First-principles data

| Compound | Space group | System | Functional | Calculated energy band gap [eV] |
|---|---|---|---|---|
| MnNi3Ga | - | (110) surface slab, thickness t ≈ 8 Å (ordered-cell indices) | DFT (LDA) | 0.00 |
| tetragonal Ta3Te2 | I4/mmm, #139 | ultrathin sheet, 2 ML | r²SCAN+rVV10 | 0.00 |
| Hf5CoZn4 | P4/mmm | (110) surface, 4.6 Å film | v2-sregTM | 0.00 |
| orthorhombic FeSc2SiGe | Imm2, #44 | - | PBEsol+DMFT | 0.00 |
| Y2Ge3N4O3 | P-421m | - | DFT-HSE06 | 3.80 |
| orthorhombic Li2BeSi | Imm2, #44 | - | DFT-PBEsol | 0.31 |
| monoclinic InSbTe2 | P2_1/m, #11 | ultrathin sheet, 1-layer | rVV10 | 0.00 |
| cubic Ta2NbRu (110) surface | Fm-3m, #225 | thickness t = 13.5 Å | DFT-HSE06 | 0.00 |
| tetragonal Ir3RhIn4 | I4/mmm, #139 | - | DFT-HSE06 | 0.00 |
| tetragonal RhAu2Zn3 (110) surface | P4/mmm, #123 | thickness t = 6.4 Å | GAM | 0.00 |
| trigonal CsMgTlCl6 | P312, #149 | - | DFT-HSE06 | 3.76 |
| tetragonal Au4In2SnSb (100) surface | I4/mmm, #139 | thickness t = 5.6 Å | HISS | 0.00 |